r²SCAN+rVV10 gives RbBaNpS4 (I4mm) an electron density of states mass of 8.7 m_e, an effective density of conduction states at 300 K of 6.4e+20 per cm³, a distance to the next conduction band of its spin of 0.06 eV, a hole mass of 4.4 m_e, a hole density of states mass of 5.5 m_e and an effective density of valence states at 300 K of 3.2e+20 per cm³.
r²SCAN predicts that CsNpPuO6 (C2/m) has an electron density of states mass of 1.9 m_e, an effective density of conduction states at 300 K of 6.8e+19 per cm³, a distance to the next conduction band of its spin of 0.02 eV, a distance to the conduction bottom of the other spin of 0.67 eV, a hole mass of 5.4 m_e and a hole density of states mass of 4.5 m_e.
r²SCAN predicts that SrV2O6 (C2/m) has an electron density of states mass of 5.8 m_e, an effective density of conduction states at 300 K of 3.5e+20 per cm³, a distance to the next conduction band of 0.12 eV, a hole mass of 2.1 m_e, a hole density of states mass of 4.0 m_e and an effective density of valence states at 300 K of 2e+20 per cm³.
r²SCAN+rVV10 predicts that AuCsSe2 (#127) has an electron density of states mass of 2.2 m_e, an effective density of conduction states at 300 K of 8.5e+19 per cm³, a distance to the next conduction band of 0.00 eV, a hole mass of 1.1 m_e, a hole density of states mass of 2.1 m_e and an effective density of valence states at 300 K of 7.7e+19 per cm³.
r²SCAN+U predicts that MoVCsF6 (#74) has an electron density of states mass of 2.2 m_e, an effective density of conduction states at 300 K of 8e+19 per cm³, a distance to the next conduction band of its spin of 0.34 eV, a distance to the conduction bottom of the other spin of 0.10 eV, a hole mass of 6.3 m_e and a hole density of states mass of 8.0 m_e.
r²SCAN+rVV10 predicts that C7H5CuN6S (P21/c) has an electron density of states mass of 10 m_e, an effective density of conduction states at 300 K of 8.2e+20 per cm³, a distance to the next conduction band of 0.00 eV, a hole mass of 2.8 m_e, a hole density of states mass of 6.1 m_e and an effective density of valence states at 300 K of 3.8e+20 per cm³.
r²SCAN+rVV10 predicts that SbF5 (#87) has an electron density of states mass of 0.82 m_e, an effective density of conduction states at 300 K of 1.9e+19 per cm³, a hole mass of 16 m_e, a hole density of states mass of 26 m_e, an effective density of valence states at 300 K of 3.4e+21 per cm³ and a distance to the next valence band of 0.22 eV.
r²SCAN gives KNa3Cu2As2 (Pm) an electron density of states mass of 0.32 m_e, an effective density of conduction states at 300 K of 4.6e+18 per cm³, a distance to the next conduction band of 0.57 eV, a hole mass of 0.85 m_e, a hole density of states mass of 2.2 m_e and an effective density of valence states at 300 K of 7.9e+19 per cm³.
r²SCAN+rVV10 gives C15H19NO (#2) an electron density of states mass of 6.0 m_e, an effective density of conduction states at 300 K of 3.7e+20 per cm³, a distance to the next conduction band of 0.31 eV, a hole mass of 6.0 m_e, a hole density of states mass of 5.3 m_e and an effective density of valence states at 300 K of 3.1e+20 per cm³.
r²SCAN predicts that Ga2LiKH8 (#148) has an electron density of states mass of 2.9 m_e, an effective density of conduction states at 300 K of 1.3e+20 per cm³, a distance to the next conduction band of 0.36 eV, a hole mass of 1.6 m_e, a hole density of states mass of 5.4 m_e and an effective density of valence states at 300 K of 3.1e+20 per cm³.
r²SCAN+rVV10 gives SnBi2K2S6 (#12) an electron density of states mass of 1.5 m_e, an effective density of conduction states at 300 K of 4.6e+19 per cm³, a distance to the next conduction band of 1.19 eV, a hole mass of 0.77 m_e, a hole density of states mass of 2.2 m_e and an effective density of valence states at 300 K of 8.1e+19 per cm³.
r²SCAN gives YBiO3 (R3c) an electron density of states mass of 1.8 m_e, an effective density of conduction states at 300 K of 6.1e+19 per cm³, a distance to the next conduction band of 0.60 eV, a hole mass of 3.6 m_e, a hole density of states mass of 5.8 m_e and an effective density of valence states at 300 K of 3.5e+20 per cm³.
r²SCAN gives RuEuSr2O6 (#14) an electron density of states mass of 7.0 m_e, an effective density of conduction states at 300 K of 4.7e+20 per cm³, a distance to the next conduction band of its spin of 0.73 eV, a hole mass of 2.7 m_e, a hole density of states mass of 2.9 m_e and an effective density of valence states at 300 K of 1.2e+20 per cm³.
r²SCAN gives BiBaO3 (#146) an electron density of states mass of 5.2 m_e, an effective density of conduction states at 300 K of 3e+20 per cm³, a distance to the next conduction band of 1.72 eV, a hole mass of 5.0 m_e, a hole density of states mass of 13 m_e and an effective density of valence states at 300 K of 1.2e+21 per cm³.
r²SCAN+rVV10 gives AgRbB2Br8 (#148) an electron density of states mass of 0.51 m_e, an effective density of conduction states at 300 K of 9.2e+18 per cm³, a distance to the next conduction band of 0.99 eV, a hole mass of 2.7 m_e, a hole density of states mass of 6.4 m_e and an effective density of valence states at 300 K of 4.1e+20 per cm³.
r²SCAN+rVV10 gives La4Se7S (P1) an electron density of states mass of 0.42 m_e, an effective density of conduction states at 300 K of 6.9e+18 per cm³, a distance to the next conduction band of 0.83 eV, a hole mass of 0.24 m_e, a hole density of states mass of 1.4 m_e and an effective density of valence states at 300 K of 4e+19 per cm³.